{"formula": "α-quartz SiO2", "sg": "P3221", "case": "(0001) surface, 9.1 Å film", "xc": "GGA-PBE", "computed energy gap [eV]": 3.80, "experimental value": "bulk SiO2 (α-quartz, P3121): band gap 8.9 eV"}
{"formula": "BiSbSTe₂", "sg": "R3m, no. 160", "case": "ultrathin sheet, thickness of 3 layers", "xc": "PBE+D3(BJ)", "computed energy gap [eV]": 0.00}
{"formula": "rutile GeO₂ (110) surface", "sg": "P4₂/mnm, no. 136", "case": "12.5 Å thick film", "xc": "GGA-PBEsol", "computed energy gap [eV]": 1.37, "experimental value": "bulk GeO2 (rutile, P42/mnm): band gap 4.68 eV"}
{"formula": "Nb₂O₅", "sg": "Cm, no. 8", "xc": "HSE06@PBE", "computed energy gap [eV]": 4.54, "experimental value": "Nb2O5 (phase not stated): band gap 3.49 eV"}
{"formula": "Re3S4Cl", "sg": "P-1", "case": "sheet, 2 layers", "xc": "HSE06@PBE", "computed energy gap [eV]": 2.10}
{"formula": "AsP", "case": "(11-20) film, about 9 Å thick", "xc": "GGA-PBEsol", "remark": "doubtful: the gap is so narrow that the bands may be crossed or inverted", "computed energy gap [eV]": 0.12}
{"formula": "LiGaTe2", "sg": "R3m", "case": "(11-20) surface, 6.6 Å film", "xc": "r²SCAN", "computed energy gap [eV]": 1.36, "experimental value": "bulk LiGaTe2 (chalcopyrite, I-42d): band gap 2.31 eV"}
{"formula": "GeS", "sg": "R3m", "case": "(11-20) surface, 9.4 Å film", "xc": "GGA-PBEsol", "computed energy gap [eV]": 0.66, "experimental value": "bulk GeS (Pnma): band gap 1.8 eV (300 K)"}
{"formula": "zinc blende AlP (110) surface", "case": "15.6 Å thick film", "xc": "HSE06@PBE", "computed energy gap [eV]": 1.97, "experimental value": "bulk AlP (zincblende, F-43m): band gap 2.43 eV (300 K, indirect)"}
{"formula": "ordered GaAs₀.₅Sb₀.₅ (11-20) surface", "sg": "P3m1, no. 156", "case": "6.3 Å thick film", "xc": "HSE06+D4", "computed energy gap [eV]": 1.05, "experimental value": "bulk GaAs0.5Sb0.5 (alloy, F-43m): band gap 0.81 eV"}
{"formula": "AlN", "case": "sheet", "xc": "revPBE", "computed energy gap [eV]": 3.14}
{"formula": "Ge₂SbInS₅", "sg": "P3m1, no. 156", "case": "ultrathin sheet, thickness of 2 layers", "xc": "rVV10", "computed energy gap [eV]": 0.48}